First-principles data

Calculations on substitutional W on the Ti site in Ti2MnCo (space group Fm-3m, cubic) (on 1 of 16 sublattice sites) with MACE-MPA-0 (machine-learned potential) yield an energy of substitution of 0.7 eV.

With DFT (PBEsol), we obtain for a NdMn2Si2(100) slab (space group I4/mmm, tetragonal) (3.9-Å-thick slab) an average nearest-neighbor distance of 2.468 Å, a film thickness t from the outermost nuclear positions of 2.211 Å and a shortest interatomic distance of 2.344 Å.

Calculations on a Ta3Ga2(100) slab (space group P4/mbm, tetragonal) (10.3-Å-thick slab) with DFT (PBEsol) yield an E_surf of 2.9 J/m^2.

With DFT (PBEsol), we obtain for a Mg2SnSiN4(100) slab (space group I-4, tetragonal) (7.1-Å-thick slab) an average nearest-neighbor distance of 1.855 Å, a film thickness t from the outermost nuclear positions of 6.361 Å and a shortest interatomic distance of 1.711 Å.

With r2SCAN meta-GGA, we obtain for Ga substituting for Si (site 3 of 5) in SnSi5C6 (space group P3m1) (5% Ga) a theoretical largest energy gap near the Fermi level of 1.060 eV and a theoretical energy separation between the highest filled and lowest empty states of 0.000 eV.

With DFT (PBEsol), we obtain for substitutional Fe on the Al site in AlIn3N4 (space group P-43m, cubic) (on 1 of 4 sublattice sites) a net spin magnetic moment per cell of 4.926 μB and a highest spin magnetic moment among all atomic sites of 3.325 μB.

With DFT (PBEsol), we obtain for CuIn2PS2 (space group I-4m2) a lattice parameter along the a axis of 4.015 Å, a unit-cell parameter c of 16.59 Å, a density ρ of 4.822 g/cm3, an average nearest-neighbor distance of 2.408 Å and a shortest interatomic distance of 2.310 Å.

Calculations on neutral antisite Zn on the Mg sublattice in Mg2ZnO3 (space group P-3m1, trigonal) (24-atom simulation cell, with respect to the elemental phases) with r2SCAN meta-GGA yield a formation energy E_f of 2.9 eV.

Calculations on substitutional Ce on the Y site in YRu2Si2 (space group I4/mmm, tetragonal) (on 1 of 5 sublattice sites) with DFT (PBE) yield an average DOS within approximately ±0.4 eV of the Fermi level of 0.763 states/eV per atom.

Calculations on FeCoNi (space group I4mm, tetragonal) with MACE-MPA-0 (machine-learned potential) yield a formation enthalpy of 0.0 eV/atom.

With DFT (PBEsol), we obtain for a neutral Li interstitial in Li3Mg3Ag2 (space group Amm2) (32-atom cell) (remark: doubtful: the result may have an error that comes from the set-up or the analysis) a maximum host-atom displacement Δr_max of 2.382 Å.

With HSE06 hybrid DFT, we obtain for an ultrathin sheet of Sb2SeTe2 (space group R3m, rhombohedral) (number of layers: 1) (remark: doubtful) an E_vac − E_VBM of 5.6 eV.

Calculations on a TaVC(11-20) slab (space group P3m1, trigonal) (6.1-Å-thick slab) with DFT (PBE) yield an average nearest-neighbor distance of 2.026 Å, a film thickness t from the outermost nuclear positions of 4.511 Å and a shortest interatomic distance of 1.935 Å.

Calculations on InAl4P3As2 (space group Imm2) with MACE-MPA-0 (machine-learned potential) yield a lowest ω_opt(Γ) (< 0 if imaginary) of 64.01 cm-1.

With HSE03, we obtain for an ultrathin sheet of Ga2SeS a conduction band minimum below the vacuum level of 3.7 eV.

Calculations on Al3InGa4O12 (space group P-3m1) with MACE-MPA-0 (machine-learned potential) yield a ΘD (elastic) of 576.5 K.

With rev-vdW-DF2, we obtain for a substitutional N impurity (site 1 of 2) in graphite (carbon) (space group P6_3/mmc, hexagonal) (2.08% N doping) (remark: doubtful) a net spin magnetic moment per cell of 0.159 μB and a highest spin magnetic moment among all atomic sites of 0.015 μB.

Calculations on a Sc2InN3(010) slab (space group Immm, orthorhombic) (6.8-Å-thick slab) with DFT (PBEsol) yield an average nearest-neighbor distance of 2.219 Å, a film thickness t from the outermost nuclear positions of 4.569 Å and a shortest interatomic distance of 2.177 Å.

With PET-MAD-S 1.6 (machine-learned potential), we obtain for substitutional Te on the As site (site 1 of 4) in In2AsSb (space group P4mm, tetragonal) (on 1 of 8 sublattice sites) an energy of substitution of -0.1 eV.

With DFT (PBEsol), we obtain for substitutional Ni on the Ag site (site 1 of 2) in LiAg3 (space group I4/mmm, tetragonal) (4.17% Ni doping) an average DOS within approximately ±0.4 eV of the Fermi level of 0.309 states/eV per atom.

With DFT (PBEsol), we obtain for the (10-10) surface of InAlO3 (space group P63/mmc) (11.3 Å film) an average nearest-neighbor distance of 1.913 Å, a film thickness t from the outermost nuclear positions of 10.54 Å and a shortest interatomic distance of 1.750 Å.

Calculations on a slab model of the (100) surface of Pt2GeSi (around 7 Å in thickness, indices relative to the ordered structure's axes, outermost Ge exchanged for Pd) with RPBE yield an electron work function of 4.7 eV.

Calculations on NbMoAlC (space group P-6m2, hexagonal) with LAK yield an average DOS within approximately ±0.4 eV of the Fermi level of 0.443 states/eV per atom.

Calculations on BaCaSn2O6 (space group P4/mmm) with HSE06@PBE yield a theoretical E_gap of 3.4 eV.

Calculations on Bi substituting for Ge in PtGe2 (space group Pnnm) (1 in 16) with DFT (PBEsol) yield a lattice parameter along the a axis of 5.739 Å, a lattice parameter b of 6.236 Å, a unit-cell parameter c of 3.023 Å, an average distance from the dopant site to its 4 nearest neighbors of 2.744 Å and a volumetric strain based on volume per atom of 3.351 %.

Calculations on a neutral vacant Ge site (site 1 of 3) in SiGe7 (space group R3m, rhombohedral) (32-atom simulation cell, +1.6% equibiaxial strain parallel to (111)) with DFT (PBEsol) yield a theoretical energy separation between the highest filled and lowest empty states of 0.000 eV.

With r2SCAN+rVV10, we obtain for ZrNb2TaSi8 (space group C222, orthorhombic) an average DOS within approximately ±0.4 eV of the Fermi level of 0.277 states/eV per atom.

With DFT (PBE), we obtain for substitutional In on the Si site in Si4GeC3 (space group P-43m, cubic) (on 1 of 16 sublattice sites) a lattice parameter along the a axis of 4.734 Å, an average distance from the dopant site to its 4 nearest neighbors of 2.311 Å and a volumetric strain based on volume per atom of 2.204 %.

With DFT-LDA, we obtain for substitutional As on the S site (site 2 of 2) in In2SeS (space group Pm, monoclinic) (on 1 of 8 sublattice sites) (remark: doubtful: it includes the strain energy of another functional's geometry) an energy of substitution of 1.7 eV.

Experimentally, ZnTe (zincblende, F-43m) has an electron affinity of 3.53 eV (300 K). With DFT (PBE), we obtain for the (110) surface of ZnTe (space group F-43m) (8.7 Å film) a conduction band minimum below the vacuum level of 3.5 eV.

With DFT (PBEsol), we obtain for neutral antisite Si on the Os sublattice (13-fold site) in osmium monosilicide (OsSi) (space group R3, rhombohedral) (32-atom simulation cell, +1% equibiaxial strain parallel to (111)) an average nearest-neighbor outward relaxation at the defect site of -0.024 Å and a maximum host-atom displacement Δr_max of 0.218 Å.

With DFT (PBEsol), we obtain for HgZn3Te2Se2 (space group Cm) (remark: doubtful: the gap is so narrow that the bands may be inverted) a harmonic average of the effective mass of holes over crystal directions of 0.110 mₑ.